* Zr₃V₂Ag (P4/mmm): DFT-PBEsol density of states within about 0.4 eV of the Fermi level 1.386 states/eV per atom, shear modulus (Hill average) 30.23 GPa, Young's modulus (Hill average) 83.78 GPa, elastic constant C11 160.3 GPa, elastic constant C12 96.78 GPa, elastic constant C13 109.7 GPa
* Zr6AgIn (Pm-3), Ga substituting for In, 1 in 4: HISS density of states within about 0.4 eV of the Fermi level 0.634 states/eV per atom
* CaFeIrP₂ (I4̄m2), neutral P-on-Fe antisite, 25-atom cell: v2-sregTM density of states within about 0.4 eV of the Fermi level 0.445 states/eV per atom
* TiBi₄ (C2/c): DFT-HSE06 density of states within about 0.4 eV of the Fermi level 0.531 states/eV per atom
* MnCoPtZn (F4̄3m): DFT-r2SCAN density of states within about 0.4 eV of the Fermi level 0.634 states/eV per atom, spin polarisation near the Fermi level -35.28 %, largest spin moment on one atom 3.647 μB
* Ga2Al2N3As (P1), neutral Ga vacancy (site 3 of 4), 32-atom cell: DFT-HSE06 density of states within about 0.4 eV of the Fermi level 0.108 states/eV per atom
* Cu3AgP4Se4 (Pm): DFT-r2SCAN density of states within about 0.4 eV of the Fermi level 0.178 states/eV per atom, energy of mixing from CuPSe and AgPSe in the Pnma structure 10.64 meV/atom
* LaY₄Cu₅ (P4/mmm), Lu at the Y position (site 2 of 2), 1 in 16: r2SCAN+SOC density of states within about 0.4 eV of the Fermi level 0.687 states/eV per atom
* LaFeRuGe₂ (I4̄m2), neutral C at an interstitial site, 25-atom cell: DFT-r2SCAN density of states within about 0.4 eV of the Fermi level 0.575 states/eV per atom
* SrIrCoO₆ (P312), neutral missing O atom, 27-atom cell: DFT-PBEsol density of states within about 0.4 eV of the Fermi level 0.669 states/eV per atom
* Ge₃Sb₂SeTe₅ (Cm): DFT-r2SCAN (remark: doubtful) density of states within about 0.4 eV of the Fermi level 0.228 states/eV per atom
* Nb₂Co₃Cu (R3̄m), neutral Cu-on-Nb antisite, 24-atom cell: DFT-HSE06 density of states within about 0.4 eV of the Fermi level 0.446 states/eV per atom, spin polarisation near the Fermi level 12.61 %, net spin moment of the cell 26.32 μB, largest spin moment on one atom 2.074 μB